Computed values

LDA gives triclinic AlTlBr₄ (No. 2) a computed electronic band gap of 2.4 eV.
PBE gives tetragonal InSc₂Y₂N₅ (No. 139) an a-axis lattice constant of 3.346 Å and a c-axis lattice parameter of 23.63 Å.
optB88-vdW gives rhombohedral BaHfSbBi(112̄0) (No. 160) (6.6 Å film) a DOS within ~0.2 eV of EF of 0.862 states/eV per atom.
optB86b-vdW predicts that a (110) slab of Co₂MnSi (about 8 Å thick) has a magnetization M of 1.1 μB per atom.
PBEsol gives rhombohedral Mg₆AsP₂Br₃ (No. 155) (remark: doubtful) a static dielectric constant of 12.
r2SCAN predicts that rhombohedral CdPbTe₂(101̄0) (No. 166) (7.8 Å film) (remark: doubtful: it includes the strain energy of another functional's geometry) has a specific surface energy of 0.3 J/m².
PBEsol predicts that orthorhombic Al₃Zn₂(001) (No. 71) (21.2 Å film) has a DOS within ~0.2 eV of EF of 0.362 states/eV per atom.
PBEsol predicts that face-centered cubic palladium(111) (13.4 Å film) has a DOS within ~0.2 eV of EF of 2.237 states/eV per atom.